Simulation summary

An ordered monolayer of the thiol C6H6S (R-SH → RS* + ½ H2, R = phenyl) on bare (111)-oriented copper surface (grafting density 5.21 molecules/nm², 2 per simulation cell) was studied in optB88-vdW on rev-vdW-DF2 geometries (remark: this kind of calculation missed its lab check; without the metal adatoms that real thiolates bind; such changes were mostly too negative; noisy by about 0.05 eV), where its work function shift ΔΦ on coating equals -1.51 eV.
gaseous SbI2 (name: antimony diiodide) was studied in B2GP-PLYP-D3(BJ)//ωB97X-D3(BJ) (remark: not checked against measurements; probably a little low, as the bonds to iodine come out too short), where its vertical EA equals 1.82 eV.
Within transition-state theory on r2SCAN+rVV10, the reaction Mo(NtBu)2(NMe2)2 → Mo(NtBu)(NMe2)2* + NtBu* (Mo(NtBu)2(NMe2)2 = bis(tert-butylimido)bis(dimethylamido)molybdenum) on bare Mo(110) (1.54 nm² cell, gas at 10 Pa) (remark: this method missed its lab check on sticking probabilities) is found to have a lg(r_net / s⁻¹) per site, competing pathways excluded, T = 150 °C of 4.2, a lg(r_net / s⁻¹) per site, competing pathways excluded, T = 250 °C of 4.1, a lg(r_net / s⁻¹) per site, competing pathways excluded, T = 350 °C of 4.1 and a lg(r_net / s⁻¹) per site, competing pathways excluded, T = 450 °C of 4.0.
gaseous MoOCl(OH) (name: chloro(hydroxo)oxomolybdenum) was studied in ωB97X-D3(BJ), where its integrated spin density on the Cl atom (Hirshfeld partitioning) equals 0.11 and its integrated spin density on the OH ligand (Hirshfeld partitioning) equals 0.08.
A Ga atom (bonded to 4 O; 3.39 Å from the defect) at interstitial H (charge +1; as a hydroxyl; nearest metals Zn at 2.4 Å, Ga at 2.5 Å, Ga at 2.6 Å, In at 2.8 Å and In at 3.0 Å) in low-density a-InGaZnO4 (ρ = 4.75 g/cm³) was studied in HSE06 on r2SCAN geometries (remark: such values missed their lab check; a learned potential made the glass; includes a lasting rearrangement of the glass), where its quadrupole interaction constant C_Q of the ⁷¹Ga nucleus equals 14.5 MHz.
Within ωB97M-V//ωB97X-D3(BJ), the InF2(CO) + F⁺ dissociation channel of the isolated, rearranged InF3(CO)⁺ ion (remark: not checked against measurements) is found to have an energy change on dissociation at 0 K of 10.33 eV.
Within DD-PBE0 on HSE06 geometries, the point defect Ta_i in monoclinic hafnium dioxide (charge -2, spin 1/2, about C1 symmetry, nucleus: Hf with 7 O at 2.11 to 2.27 Å, 3.23 Å from the atom with the most spin) (remark: hardly checked against measurements for such a metal; this charge is never the stable one; the orbital term is left out, and may be large; the isotropic part lacks core polarization) is found to have an A_iso(¹⁷⁷Hf) of 1.74 MHz and an axial part (A∥ − A_iso)/2 of the ¹⁷⁷Hf hyperfine tensor of 4.11 MHz.
Within ωB97M-V/SMD//B3LYP-D4, Hf silicate Hf-O scission by OH⁻ (HfF3-OSi(OH)3 cluster, aqueous phase) (1 M etchant, +3 explicit H2O, hydrolytic cleavage) (remark: this method missed its lab check; includes the metal's uptake of water; the metal may hold too few waters; forms with a further bridge, which can be much lower, were left out) is found to have a free energy of the pre-reaction complex with respect to the isolated reactants at 25 °C of -142.3 kJ mol⁻¹ and a relative Gibbs energy of the post-reaction complex (25 °C, separated reactants as zero) of -126.5 kJ mol⁻¹.
Within r²SCAN, the Σ5(110)/(7-10)[001] asymmetric tilt GB in fcc Ir (remark: not checked against measurements) is found to have a work of separation into two free surfaces of 4.81 J/m^2.
gas-phase cleavage of the parent ion RuO2F2⁺ into the fragment ion RuO2F⁺ and atomic F was studied in ωB97M-V//ωB97X-D3(BJ) (remark: not checked against measurements; the double hybrid and the other functionals disagree; a ground state's spin is unsure), where its energy change on dissociation at 0 K equals 2.89 eV.
a free-standing (101) film of 6 cation layers cut from tetragonal (P42/nmc) HfO2 (indexed on a 3.6 × 3.6 × 5.2 Å cell, bare, doped with 1 Ba for Hf and 1 O vacancy per 45 Å² cell, dopants in the outermost cation layer) was studied in r2SCAN+rVV10 (remark: not checked against measurements; the doped film is only metastable; the k-mesh can miss a band edge), where its dopant-side surface ionization potential equals 5.59 eV, its ionization energy I of the face farther from the dopants equals 6.86 eV, its electron affinity (E_vac − E_C), near-dopant face equals 1.10 eV, its E_EA at the face opposite the dopant side equals 2.37 eV and its calculated band gap E_g (counting any surface states) equals 4.49 eV.
A surface O atom (bonded to H and 3 Zn; level with the adsorbate-free surface's top heavy atom) beside the adsorbed product of the step OH* + aniline → NHPh* + H2O on hydroxylated wurtzite ZnO(0001), with 5.6 bridging OH per nm² (coverage 0.92 per nm²) was studied in r2SCAN on r2SCAN+rVV10 geometries (remark: the slab has an unscreened polarization field; the product may have lower forms), where its Bader charge on O in the ground state equals -1.30 e and its O Bader charge (core-hole state, incl. hole charge) equals -0.84 e.